Computed values

| Crystal | Symmetry | Case | Functional | Vacuum work function [eV] | experimental value |
|---|---|---|---|---|---|
| MnSi2Th(170) surface | Cmcm, no. 63 | - | r2SCAN meta-GGA | 3.9 | - |
| AlBe2CuFe2(103) surface | P4/mmm, no. 123 | - | r2SCAN meta-GGA | 4.9 | - |
| Mn3Pd(31-1) surface | Immm, no. 71 | - | r2SCAN meta-GGA | 4.4 | - |
| titanium(III) oxide (Ti2O3) | Immm, no. 71 | (130) surface | r2SCAN meta-GGA | 2.7 | Ti2O3 (R-3c): work function 3.9 eV (single crystal, (10-12) face, UHV cleaved) |
| InSn2V9(001) surface | Cmcm, no. 63 | - | r2SCAN meta-GGA | 4.5 | - |
| Al5Mo(11-22) surface | P6322, no. 182 | - | r2SCAN meta-GGA | 4.3 | - |
| Au2CrNbV4(111) surface | P-4m2, no. 115 | - | r2SCAN meta-GGA | 4.0 | - |
| CoCrLuSi2(102) surface | P4/nmm, no. 129 | - | r2SCAN meta-GGA | 3.9 | - |
| Cd3Pr(331) surface | Fm-3m, no. 225 | - | r2SCAN meta-GGA | 3.9 | - |
| FeNi(100) surface | Pmma, no. 51 | - | r2SCAN meta-GGA | 4.9 | - |
| LaThCo4B4 | F222 | (110) surface, no spin | r2SCAN meta-GGA | 3.8 | - |
| CoMn3(221) surface | Cmcm, no. 63 | - | r2SCAN meta-GGA | 4.6 | - |
| La3MnN5(101) surface | I4/mcm, no. 140 | - | r2SCAN meta-GGA | 3.1 | - |
| Al2Mn(130) surface | C2/c, no. 15 | - | r2SCAN meta-GGA | 4.3 | - |
| CrSn4Ti(011) surface | F222, no. 22 | - | r2SCAN meta-GGA | 4.1 | - |
| CrNiSi4Sm2(102) surface | Pmmn, no. 59 | - | r2SCAN meta-GGA | 3.2 | - |
| YNi2Pd4 | Cmmm | (131) surface | DFT (PBEsol) | 4.3 | - |
| Sc2Fe3Si | P63/mmc | (10-12) surface | DFT (PBEsol) | 3.4 | - |
| Co2TiSi | Fm-3m | (331) surface | r2SCAN meta-GGA | 3.9 | - |
| FeNb2(112) surface | I4/mmm, no. 139 | - | DFT (PBEsol) | 3.5 | - |
| N4Ta2Zr3(10-11) surface | P63/mmc, no. 194 | - | DFT (PBEsol) | 3.2 | - |
| SmRu2B2 | Fddd | (111) surface | r2SCAN meta-GGA | 3.2 | - |
| Be3Co2Ru(100) surface | C2/m, no. 12 | - | r2SCAN meta-GGA | 4.7 | - |
| ScMgCu4 | F-43m | (100) surface | r2SCAN meta-GGA | 3.9 | - |